DFT results

Q: What does r2SCAN meta-GGA give for CsTlPbF4 [I4mm]?
A: The CBM effective mass is 1.10 m_e.

Task: estimate the r²SCAN+rVV10 result for C10H14N3O8P [P-1].
Answer: number of electrons in occupied 2p states per O atom 4.5, occupied O 2p band centre relative to the VBM -3.25 eV, number of electrons in occupied 2p states per N atom 1.9 and occupied N 2p band centre relative to the VBM -7.65 eV

Q: What does r2SCAN meta-GGA give for Gd4CaO7 [P-1]?
A: The valence-band effective DOS at 300 K is 2.6e+20 per cm³, the energy offset ΔE to the next same-spin valence band is 0.01 eV and the separation of the valence-band edges of the two spin channels is 0.06 eV.

Task: estimate the r²SCAN+rVV10 shifted to the HSE06 gap result for MnFrP [P4/nmm].
Answer: refractive index extrapolated to infinite wavelength 2.96, electronic contribution to the dielectric constant 8.74, n at 589 nm 3.54, double refraction at long wavelengths 0.250, birefringence Δn at 589 nm 0.001 and photon energy at which the direct absorption coefficient reaches 1 μm⁻¹ 1.27 eV

Task: estimate the HSE06 hybrid DFT result for CrCo2TlCl8 [R-3].
Answer: largest sphere-integrated Cr moment magnitude 2.74 μ_B and largest sphere-integrated Co moment magnitude 2.57 μ_B

Q: What does r²SCAN+rVV10 give for ZrInRbBr6 [P-31c]?
A: The ΔEf is -1.49 eV/atom.

Q: What does r²SCAN+rVV10 give for Ta2OCl8 [C2/m]?
A: The effective electron mass at 10° to the [101] direction is 1.7 m_e, the effective electron mass at 5° to the [10−1] direction is 12 m_e and the electron effective mass along b is 22 m_e.

Task: estimate the r2SCAN meta-GGA result for PaRu3H [Pm-3m].
Answer: volume 13.3 Å³/atom

Task: estimate the r2SCAN meta-GGA result for ZrHfO4 [I4_1/a].
Answer: bulk modulus B 194 GPa

Q: What does r2SCAN meta-GGA give for Al2InSc [P4/mmm]?
A: The calculated electronic band gap is 0.00 eV.

Q: What does r²SCAN+rVV10 give for Zn2HgCs2Se4 [C2/m]?
A: The valence-band separation Ev1 − Ev2 is 0.73 eV.

Q: What does r²SCAN+rVV10 shifted to the HSE06 gap give for C2H6BaN4O5 [P2_1/c]?
A: The refractive index extrapolated to infinite wavelength is 1.65, the electronic contribution to the dielectric constant is 2.73, the n at 589 nm is 1.67, the double refraction at long wavelengths is 0.182, the birefringence Δn at 589 nm is 0.196 and the Abbe no. is 45.

Q: What does r2SCAN meta-GGA give for Yb2RaF8 [C2/m]?
A: The volume magnetization μ0M is 0.15 T.

Task: estimate the r²SCAN+U result for VZr2NaF11 [C2/m].
Answer: C11 139 GPa, C12 12.9 GPa, C13 58.4 GPa, C22 130 GPa, C23 45.0 GPa and C33 151 GPa

Task: estimate the r2SCAN meta-GGA result for WPtCsO6 [Imma].
Answer: volume magnetization μ0M 0.039 T and spin polarisation P(EF) -57 %

Q: What does r2SCAN meta-GGA give for BaZrI6O18 [P-1]?
A: The conduction-band effective mass at 15° to the b direction is 1.2 m_e, the electron m* at 18° relative to the a–b plane normal is 2.2 m_e and the electron effective mass at 9° from the a axis is 10 m_e.